orthorhombic TiO2 (Pmmn) by DFT (PBEsol) -> lowest ω_opt(Γ) (< 0 if imaginary) 100.9 cm-1
tetragonal CaZnTa2N2O4 (I-42m) by DFT (r2SCAN) -> calculated band-gap energy 1.34 eV
trigonal WNbC (P-3m1) by DFT (PBEsol) -> electrical resistivity at 300 K 14.4 uOhm cm
hexagonal YTeH (P-6m2), -1.2% axial strain in the [0001] direction by DD-RSH-CAM -> calculated band-gap energy 2.08 eV
triclinic YScHf2Ag2 (P-1) by PET-MAD-S 1.6 (machine-learned potential) -> bulk elastic modulus 76 GPa
tetragonal Li2BaTiO4 (I-42m) by SevenNet-l3i5 (machine-learned potential) -> elastic stiffness c44 23.70 GPa, ν_VRH 0.313, vL (polycrystal) 5.202 km/s, polycrystalline shear wave velocity 2.716 km/s, Debye temperature from elastic wave velocities 377.7 K
orthorhombic CdZn2STe2 (C222) by DFT (PBEsol) -> heat of formation -0.34 eV/atom
orthorhombic Ba2PbF6 (Immm) by HSE06+BSE -> binding energy E_bind of the lowest momentum-direct exciton 1.474 eV, lowest bright exciton energy 5.189 eV, BSE refractive index at 589 nm 1.724